DFT results

According to PBEsol, Rb2ZrBrCl5 in No. 107 has a mean electronic dielectric constant ε_∞ of 3.166, a static refractive index n(0) averaged over directions of 1.779 and a n_e − n_o of 0.027. At the LDA level, Cu substituting for Cr in MoSi2-type Cr2Al (1 of 18 replaced) (remark: doubtful: it includes the strain energy of another functional's geometry) shows a substitutional energy of 0.46 eV. At the r2SCAN level, the (11-20) facet of MgSnCoF6 in No. 149 (10.6 Å slab) shows an E_vac − E_CBM of 3.75 eV. At the r2SCAN level, the (110) facet of chalcopyrite ZnSnN2 (5.0 Å slab) shows an ionization energy of 5.44 eV. At the WC level, MoSi2-type Au2Al shows a N(E) within ~0.2 eV of E_F of 0.239 states/eV per atom and a Fermi velocity averaged over the Fermi surface of 11.56 10⁵ m/s. At the HSEsol level, HoAsO4 in No. 141 shows a magnetic moment of 0.67 Bohr magnetons per atom. According to WC, ordered Cs0.4Na0.6Br in No. 12 has an effective mass of electrons of 0.35 m_0. At the vdW-DF3-opt1 level, the (001) surface of cubic Zr2C in Fd-3m (4.7 Å film) shows an E_vac − E_CBM of 3.71 eV. At the HSE06 level, Co3Sn4 in No. 166 shows a N(E) within ~0.2 eV of E_F of 0.380 states/eV per atom. At the PET-OMat-S (machine-learned potential) level, a neutral Hf-on-Zr antisite (site 1 of 5) in HfZr5NbN7 in R3m (42-atom cell, from the pure elements) shows a formation energy E_f of -0.04 eV. At the r2SCAN level, Ca substituting for Ba (site 2 of 2) in six-layer hexagonal BaRuO3 (1 of 6 replaced) shows a unit-cell parameter a of 5.681 Å, a c lattice constant of 13.99 Å, a doped-site bond distance d_avg, averaged over the 12 nearest neighbours of 2.840 Å and a ΔV_atom/V_atom of -1.495 %. According to WC, In substituting for Ga in CsGaSe2 in No. 15 (1 of 8 replaced) (remark: doubtful: it includes the strain energy of another functional's geometry) has a substitutional energy of 0.33 eV. At the MS-B86bl level, a neutral Hf-on-Ga antisite defect in HfVGaN in No. 164 (32-atom supercell) shows a N(E) within ~0.4 eV of E_F of 0.520 states/eV per atom. According to HSE06, a neutral vacancy on the Te sublattice in Fr2ZnTe2 in No. 15 (30-atom supercell) has a calculated maximum bandgap in the neighbourhood of the Fermi energy of 1.709 eV and a calculated HOMO-LUMO gap of 1.709 eV. At the optB88-vdW level, the (001) surface of SrRhAs in P213 (6.5 Å film) shows a N(E) within ~0.2 eV of E_F of 0.611 states/eV per atom. According to BLYP, a (0001) thin film of MgAg3 (about 7 Å thick, with cadmium in place of the outermost silver) has a N(E) within ~0.2 eV of E_F of 0.359 states/eV per atom. According to rMS-RPBEl, TaW2 in No. 194 has a N(E) within ~0.4 eV of E_F of 0.806 states/eV per atom. At the HSE06 level, Hg substituting for Cd in ordered Mg0.75Cd0.25O in No. 31 (1 of 4 replaced) shows a calculated maximum bandgap in the neighbourhood of the Fermi energy of 3.252 eV and a calculated HOMO-LUMO gap of 3.252 eV. According to PBEsol, TiNi8 in No. 139 has a cell volume per atom of 10.7 A^3/atom. According to HLE16, MgV4S8 in No. 216 has a calculated E_g of 0.41 eV. At the vdW-DF2 level, the (100) facet of D022 TaNi3 in No. 139 (5.4 Å slab) (remark: doubtful: it includes the strain energy of another functional's geometry) shows a surface energy σ of 2.15 J/m^2. At the PBEsol level, Hf2Pt3 in I4/mmm shows a N(E) within ~0.2 eV of E_F of 0.457 states/eV per atom. At the BLYP level, Sc5CNCl7 in No. 2 (far configuration) shows a N(E) within ~0.4 eV of E_F of 0.350 states/eV per atom. At the HSE06 level, Mo substituting for Pt in fluorite-type PtAl2 in Fm-3m (1 in 16) shows a substitutional energy of 4.97 eV.